Computed values

r2SCAN predicts that Al₄PdY₅ (P4/mmm, #123) has an electric field gradient Vzz at Pd of -3.56 ×10²¹ V/m², an EFG asymmetry parameter η at the Pd site of 0.00, a magnitude of CQ(Pd) of 56.9 MHz and a highest pure quadrupole resonance frequency of palladium of 17.1 MHz. r2SCAN predicts that V4Mo3Cr2 (C2/m) has an imaginary part of the dielectric constant due to interband transitions at 3 eV of 24 and an imaginary part of the dielectric constant due to interband transitions at 5 eV of 14. r2SCAN gives ordered AgTe₀.₅S₁.₅ (C2/c, #15) a mean Bader atomic volume of silver of 18.3 Å³, a mean Bader atomic volume of tellurium of 20.8 Å³ and a mean Bader atomic volume of sulfur of 22.0 Å³. r2SCAN gives CaZn₂ (P6₃/mmc, #194) a bare conduction-electron plasma energy Ep of 4.66 eV, a lowest bare plasma energy over all polarisations of 4.57 eV, a lowest plasmon energy ħω_pl of 11.45 eV, a plasmonic quality factor −ε1/ε2 at 633 nm of 0.78, a solar absorptance of an opaque sample of 30 % and a T_vis of a 10 nm film of 24 %. r2SCAN+rVV10 gives CsKSSe₂Si (C2/m, #12) a mean Bader atomic volume of cesium of 38.9 Å³, a mean Bader atomic volume of potassium of 22.8 Å³, a mean Bader atomic volume of silicon of 7.4 Å³, a mean Bader atomic volume of selenium of 44.1 Å³ and a mean Bader atomic volume of sulfur of 34.8 Å³. r2SCAN predicts that Ga₂NiPt₉ (P4/mmm, #123) has a bulk modulus under hydrostatic loading of 232 GPa. r2SCAN predicts that BaMg2Zn4Al (R-3m) has an imaginary part of the dielectric constant due to interband transitions at 3 eV of 12 and an imaginary part of the dielectric constant due to interband transitions at 5 eV of 2.3. r2SCAN predicts that Nb₅PdRh₆ (Immm, #71) has a real part ε1 of the complex permittivity for 633 nm light of -1.7 and an imaginary dielectric function ε2(633 nm) of 33. r2SCAN+rVV10 predicts that C8H7NO6 (P21/m) has a modulus of rigidity of 9.6 GPa, a Young's modulus of 25.4 GPa, a Poisson's ratio ν of 0.33, a crystallographic density Dx of 1.74 g/cm³, a bulk modulus under hydrostatic loading of 19.0 GPa and an A^U of 18. r2SCAN+U gives CaMg4V3O12 (Cc) a DOS effective mass md* of the conduction band of 15 m0, a conduction band effective density of states Nc at 300 K of 1.5e+21 cm⁻³, a ΔE to next CB (same spin) of 0.00 eV, an energy offset to the CBM of the other spin channel of 0.02 eV, a hole mass of 47 m0 and a m*_DOS,h of 12 m0. r2SCAN gives CoMgZn₁₂ (C2/m, #12) a real part ε1 of the complex permittivity for 633 nm light of -5.0 and an imaginary dielectric function ε2(633 nm) of 41. r2SCAN predicts that yttrium orthotantalate (P2₁/c, #14) has an electric field gradient Vzz at Y of 14.5 ×10²¹ V/m², an EFG asymmetry parameter η at the Y site of 0.33, an electric field gradient Vzz at Ta of -32.4 ×10²¹ V/m², an EFG asymmetry parameter η at the Ta site of 0.31, a magnitude of CQ(Ta) of 2483 MHz and a highest pure quadrupole resonance frequency of tantalum of 527 MHz. r2SCAN+SOC gives C₇H₆BrCl (Pna2₁, #33) a valence-band spin splitting of 0.00 meV and a spin-splitting energy ΔE (CB) of 0.00 meV. r2SCAN+rVV10 shifted to the HSE06 gap predicts that C₆H₁₄F₄N₂O₂Zr (P-1, #2) has a n (λ = 589 nm, E at 57° to b) of 1.58, a n (λ = 589 nm, E at 31° to c) of 1.61 and a n (λ = 589 nm, E at 43° to b) of 1.65. r2SCAN predicts that Ga₂GeMg₈ (C2/m, #12) has an imaginary part of the dielectric constant due to interband transitions at 3 eV of 14 and an imaginary part of the dielectric constant due to interband transitions at 5 eV of 2.4. r2SCAN gives Bi₆O₁₆S₂Zn (C2, #5) a 44 component of the elastic stiffness tensor in Voigt notation of 29.9 GPa, a 55 component of the elastic stiffness tensor in Voigt notation of 37.1 GPa, a 66 component of the elastic stiffness tensor in Voigt notation of 20.4 GPa, a 15 component of the elastic stiffness tensor in Voigt notation of 2.2 GPa, a 25 component of the elastic stiffness tensor in Voigt notation of -0.5 GPa and a 35 component of the elastic stiffness tensor in Voigt notation of -3.3 GPa.